First-principles data

r2SCAN+rVV10 run on monoclinic AgTeCl (C2/m, no. 12) finished: silver 4d occupation number per atom = 9.7, barycentre of the filled part of the Ag 4d band referenced to the Fermi energy = -4.19 eV, tellurium 5s occupation number per atom = 1.9, barycentre of the filled part of the Te 5s band referenced to the Fermi energy = -11.56 eV, tellurium 5p occupation number per atom = 4.0, barycentre of the filled part of the Te 5p band referenced to the Fermi energy = -3.18 eV
r²SCAN run on monoclinic AgSc(SeO4)2 (C2/m, no. 12) finished: silver 4d occupation number per atom = 9.9, DOS-weighted average of E − E_VBM over occupied Ag 4d states = -1.03 eV, scandium 3d occupation number per atom = 1.1, DOS-weighted average of E − E_VBM over occupied Sc 3d states = -4.68 eV, selenium 4p occupation number per atom = 1.4, DOS-weighted average of E − E_VBM over occupied Se 4p states = -6.84 eV
r²SCAN run on rhombohedral CaBiO3 (R-3, no. 148) finished: bismuth 6s occupation number per atom = 1.5, barycentre of the filled part of the Bi 6s band referenced to the Fermi energy = -9.20 eV, bismuth 6p occupation number per atom = 1.2, barycentre of the filled part of the Bi 6p band referenced to the Fermi energy = -4.85 eV, oxygen 2p occupation number per atom = 5.1, barycentre of the filled part of the O 2p band referenced to the Fermi energy = -3.21 eV
r²SCAN run on trigonal ordered Cs1.5Rb0.5CrO4 (P-3m1, no. 164) finished: cesium 5p occupation number per atom = 5.9, DOS-weighted average of E − E_VBM over occupied Cs 5p states = -6.10 eV, rubidium 4p occupation number per atom = 6.0, DOS-weighted average of E − E_VBM over occupied Rb 4p states = -8.51 eV, chromium 3d occupation number per atom = 3.9, DOS-weighted average of E − E_VBM over occupied Cr 3d states = -3.11 eV
r²SCAN run on orthorhombic Ca3IrZn2 (Pnma, no. 62) finished: iridium 5d occupation number per atom = 8.8, barycentre of the filled part of the Ir 5d band referenced to the Fermi energy = -2.30 eV, zinc 3d occupation number per atom = 10, barycentre of the filled part of the Zn 3d band referenced to the Fermi energy = -7.36 eV
r²SCAN run on cubic Cs2AgPbF6 (Fm-3m, no. 225) finished: cesium 5p occupation number per atom = 5.9, barycentre of the filled part of the Cs 5p band referenced to the Fermi energy = -7.31 eV, silver 4d occupation number per atom = 9.6, barycentre of the filled part of the Ag 4d band referenced to the Fermi energy = -2.08 eV, lead 6s occupation number per atom = 1.6, barycentre of the filled part of the Pb 6s band referenced to the Fermi energy = -5.93 eV
r2SCAN+U run on trigonal Rb3ZnNi2F9 (P-3m1, no. 164) finished: rubidium 4p occupation number per atom = 6.0, DOS-weighted average of E − E_VBM over occupied Rb 4p states = -7.18 eV, zinc 3d occupation number per atom = 10, DOS-weighted average of E − E_VBM over occupied Zn 3d states = -3.05 eV, nickel 3d occupation number per atom = 8.1, DOS-weighted average of E − E_VBM over occupied Ni 3d states = -1.44 eV
r²SCAN run on orthorhombic Mg2NbRh2 (Cmmm, no. 65) finished: niobium 4d occupation number per atom = 4.1, barycentre of the filled part of the Nb 4d band referenced to the Fermi energy = -2.97 eV, rhodium 4d occupation number per atom = 8.5, barycentre of the filled part of the Rh 4d band referenced to the Fermi energy = -2.92 eV
r²SCAN run on monoclinic Y3Pd7Ge4 (C2/m, no. 12) finished: yttrium 4d occupation number per atom = 2.0, barycentre of the filled part of the Y 4d band referenced to the Fermi energy = -2.71 eV, palladium 4d occupation number per atom = 9.3, barycentre of the filled part of the Pd 4d band referenced to the Fermi energy = -3.45 eV, germanium 4s occupation number per atom = 1.4, barycentre of the filled part of the Ge 4s band referenced to the Fermi energy = -9.25 eV
r²SCAN run on orthorhombic MgCoB4 (Pbam, no. 55) finished: cobalt 3d occupation number per atom = 7.7, barycentre of the filled part of the Co 3d band referenced to the Fermi energy = -2.71 eV, boron 2p occupation number per atom = 2.8, barycentre of the filled part of the B 2p band referenced to the Fermi energy = -5.10 eV
r²SCAN run on orthorhombic Mn3B4 (Immm, no. 71) finished: manganese 3d occupation number per atom = 5.7, barycentre of the filled part of the Mn 3d band referenced to the Fermi energy = -2.80 eV, boron 2p occupation number per atom = 2.7, barycentre of the filled part of the B 2p band referenced to the Fermi energy = -5.65 eV
r²SCAN run on monoclinic Ta2CoAs (P21/m, no. 11) finished: tantalum 5d occupation number per atom = 4.1, barycentre of the filled part of the Ta 5d band referenced to the Fermi energy = -2.88 eV, cobalt 3d occupation number per atom = 7.8, barycentre of the filled part of the Co 3d band referenced to the Fermi energy = -2.33 eV, arsenic 4s occupation number per atom = 1.5, barycentre of the filled part of the As 4s band referenced to the Fermi energy = -13.05 eV
r2SCAN+U run on monoclinic Zn3Mn3O8 (C2/m, no. 12) finished: zinc 3d occupation number per atom = 9.9, DOS-weighted average of E − E_VBM over occupied Zn 3d states = -5.80 eV, manganese 3d occupation number per atom = 4.9, DOS-weighted average of E − E_VBM over occupied Mn 3d states = -4.65 eV, oxygen 2p occupation number per atom = 5.2, DOS-weighted average of E − E_VBM over occupied O 2p states = -4.39 eV
r²SCAN run on Rb2KTlF4 (P2/m) finished: rubidium 4p occupation number per atom = 6.0, DOS-weighted average of E − E_VBM over occupied Rb 4p states = -8.86 eV, potassium 3p occupation number per atom = 6.0, DOS-weighted average of E − E_VBM over occupied K 3p states = -11.42 eV, thallium 6s occupation number per atom = 1.8, DOS-weighted average of E − E_VBM over occupied Tl 6s states = -2.61 eV
r²SCAN run on orthorhombic Ba3CuGa4 (Pmmn, no. 59) finished: barium 5p occupation number per atom = 5.9, barycentre of the filled part of the Ba 5p band referenced to the Fermi energy = -13.94 eV, copper 3d occupation number per atom = 9.8, barycentre of the filled part of the Cu 3d band referenced to the Fermi energy = -2.92 eV, gallium 4s occupation number per atom = 1.4, barycentre of the filled part of the Ga 4s band referenced to the Fermi energy = -5.47 eV
r²SCAN run on LaCu2P2 (P-3m1) finished: lanthanum 5d occupation number per atom = 2.2, lanthanum 4f occupation number per atom = 0.2, barycentre of the filled part of the La 4f band referenced to the Fermi energy = -1.66 eV, copper 3d occupation number per atom = 9.7, barycentre of the filled part of the Cu 3d band referenced to the Fermi energy = -2.98 eV, phosphorus 3p occupation number per atom = 4.0
r²SCAN run on hexagonal SrSnSi3O9 (P-6c2, no. 188) finished: oxygen 2p occupation number per atom = 5.2, DOS-weighted average of E − E_VBM over occupied O 2p states = -2.53 eV
r2SCAN+U run on monoclinic NaMn6(P3O10)(P2O7)2 (P21/m, no. 11) finished: manganese 3d occupation number per atom = 5.2, DOS-weighted average of E − E_VBM over occupied Mn 3d states = -2.19 eV, phosphorus 3p occupation number per atom = 1.1, DOS-weighted average of E − E_VBM over occupied P 3p states = -6.70 eV, oxygen 2p occupation number per atom = 5.1, DOS-weighted average of E − E_VBM over occupied O 2p states = -4.40 eV
r²SCAN run on rhombohedral Na3Mn3CrSe8 (R-3m, no. 166) finished: manganese 3d occupation number per atom = 5.3, barycentre of the filled part of the Mn 3d band referenced to the Fermi energy = -3.56 eV, chromium 3d occupation number per atom = 4.7, barycentre of the filled part of the Cr 3d band referenced to the Fermi energy = -2.19 eV, selenium 4p occupation number per atom = 4.8, barycentre of the filled part of the Se 4p band referenced to the Fermi energy = -2.89 eV
r²SCAN run on tetragonal Ca2PdAu3Ga4 (P-4m2, no. 115) finished: gallium 4p occupation number per atom = 2.5, barycentre of the filled part of the Ga 4p band referenced to the Fermi energy = -3.18 eV
r²SCAN run on orthorhombic Sc2SbSe (Pnma, no. 62) finished: selenium 4p occupation number per atom = 4.7, barycentre of the filled part of the Se 4p band referenced to the Fermi energy = -4.51 eV
r2SCAN+rVV10 run on tetragonal AgSn3Te4 (I4/mmm, no. 139) finished: silver 4d occupation number per atom = 9.9, barycentre of the filled part of the Ag 4d band referenced to the Fermi energy = -3.97 eV, tin 5s occupation number per atom = 1.8, barycentre of the filled part of the Sn 5s band referenced to the Fermi energy = -6.38 eV, tin 5p occupation number per atom = 2.1, tellurium 5s occupation number per atom = 1.8
r²SCAN run on GdAg2O4 (C2/c) finished: oxygen 2p occupation number per atom = 4.9, DOS-weighted average of E − E_VBM over occupied O 2p states = -3.19 eV
r²SCAN run on orthorhombic ZrTiN (Pmmn, no. 59) finished: zirconium 4d occupation number per atom = 2.9, barycentre of the filled part of the Zr 4d band referenced to the Fermi energy = -1.67 eV, titanium 3d occupation number per atom = 2.6, barycentre of the filled part of the Ti 3d band referenced to the Fermi energy = -2.69 eV, nitrogen 2p occupation number per atom = 4.1, barycentre of the filled part of the N 2p band referenced to the Fermi energy = -5.36 eV
r²SCAN run on hexagonal Y3Zr4 (P63/m, no. 176) finished: yttrium 4d occupation number per atom = 2.1, barycentre of the filled part of the Y 4d band referenced to the Fermi energy = -1.11 eV, zirconium 4d occupation number per atom = 3.0, barycentre of the filled part of the Zr 4d band referenced to the Fermi energy = -1.06 eV
r²SCAN run on rhombohedral La8NiIr3Au4 (R-3m, no. 166) finished: lanthanum 5d occupation number per atom = 2.1, barycentre of the filled part of the La 5d band referenced to the Fermi energy = -2.50 eV, lanthanum 4f occupation number per atom = 0.2, barycentre of the filled part of the La 4f band referenced to the Fermi energy = -2.15 eV, nickel 3d occupation number per atom = 8.9, barycentre of the filled part of the Ni 3d band referenced to the Fermi energy = -1.83 eV
r²SCAN run on NaLuRuH6 (F-43m) finished: lutetium 5d occupation number per atom = 1.8, DOS-weighted average of E − E_VBM over occupied Lu 5d states = -2.12 eV, lutetium 4f occupation number per atom = 14, DOS-weighted average of E − E_VBM over occupied Lu 4f states = -3.35 eV, ruthenium 4d occupation number per atom = 7.5, DOS-weighted average of E − E_VBM over occupied Ru 4d states = -1.01 eV
r²SCAN run on orthorhombic HoRhGe2 (Immm, no. 71) finished: holmium 5d occupation number per atom = 2.1, barycentre of the filled part of the Ho 5d band referenced to the Fermi energy = -2.80 eV, rhodium 4d occupation number per atom = 8.4, barycentre of the filled part of the Rh 4d band referenced to the Fermi energy = -2.99 eV, germanium 4s occupation number per atom = 1.4, barycentre of the filled part of the Ge 4s band referenced to the Fermi energy = -8.93 eV
r²SCAN run on rhombohedral TiSnSe2 (R-3m, no. 166) finished: titanium 3d occupation number per atom = 2.8, barycentre of the filled part of the Ti 3d band referenced to the Fermi energy = -2.88 eV, tin 5s occupation number per atom = 1.8, barycentre of the filled part of the Sn 5s band referenced to the Fermi energy = -6.52 eV, tin 5p occupation number per atom = 2.0, barycentre of the filled part of the Sn 5p band referenced to the Fermi energy = -2.93 eV
r²SCAN run on orthorhombic La2RhAu3 (Pmm2, no. 25) finished: gold 5d occupation number per atom = 9.6, barycentre of the filled part of the Au 5d band referenced to the Fermi energy = -4.79 eV
r²SCAN run on monoclinic Ca4LuO(BO3)3 (Cm, no. 8) finished: oxygen 2p occupation number per atom = 5.1, DOS-weighted average of E − E_VBM over occupied O 2p states = -2.28 eV
r2SCAN+rVV10 run on orthorhombic C10H10Cl4N6Zn (Cmc21, no. 36) finished: zinc 3d occupation number per atom = 10, DOS-weighted average of E − E_VBM over occupied Zn 3d states = -4.56 eV, carbon 2p occupation number per atom = 2.5, DOS-weighted average of E − E_VBM over occupied C 2p states = -5.09 eV, nitrogen 2p occupation number per atom = 3.3, DOS-weighted average of E − E_VBM over occupied N 2p states = -5.17 eV